With WC, we obtain for La3Mg4Y (P4/mmm) a mean atomic volume of 29.1 A^3/atom.
With MACE-MPA-0 (machine-learned potential), we obtain for Cs2MnBr4 (cesium tetrabromomanganate) (I4/mmm) (remark: not the ground state; without LO-TO splitting) a highest phonon wavenumber at q = 0 (without LO–TO splitting) of 144 cm-1.
Calculations on Ta2Fe3Ni (R-3m) (spins parallel) with SOGGA yield a mean density of states in a window of roughly ±0.2 eV centred on E_F of 0.922 states/eV per atom, a near-E_F spin polarization of 13.88 % and a highest spin moment of any atom of 1.185 Bohr magnetons.
With BEEF-vdW, we obtain for NdS3 (Cmcm) a mean atomic volume of 22.0 A^3/atom.
Calculations on ordered Hf0.5Zr0.5O2 (I41/a) (+1% biaxial strain in the (001) plane) with GGA-PBEsol yield a mean atomic volume of 11.1 A^3/atom.
Calculations on MgLa2CrO6 (R-3) (+0.8% biaxial strain in the (0001) plane) with MACE-MPA-0 (machine-learned potential) yield a mean atomic volume of 12.3 A^3/atom.
With GGA-PBEsol, we obtain for ScMnPd2 (P4/mmm) a mean density of states in a window of roughly ±0.2 eV centred on E_F of 0.572 states/eV per atom, an average band velocity magnitude at E_F of 3.604 10⁵ m/s, a near-E_F spin polarization of -85.06 %, a Voigt–Reuss–Hill shear modulus of 61.23 GPa, an isotropic Young's modulus in the Voigt–Reuss–Hill (VRH) scheme of 160.8 GPa and an elastic stiffness c11 of 197.2 GPa.
Calculations on Zn5Sc3 (Cmmm) with HSE yield a θ_D from the mean sound velocity of 366.9 K.
Calculations on ScTiPbN (P-3m1) (P-3m1 order with 17% unlike pairs) with HSE yield a mean density of states in a window of roughly ±0.4 eV centred on E_F of 0.390 states/eV per atom.
Calculations on Ba3V2O7 (I4/mmm) (spins ferromagnetic) with r²SCAN yield a magnetic moment of 0.17 μB/atom.
Calculations on Ti2GaC (R3m) with HSE yield a mean density of states in a window of roughly ±0.2 eV centred on E_F of 0.219 states/eV per atom and an average band velocity magnitude at E_F of 6.050 10⁵ m/s.
Calculations on BaIn2O4 (R-3m) with rev-vdW-DF2 yield a min. optical phonon freq. at Γ (imag. as negative) of 58.11 cm-1.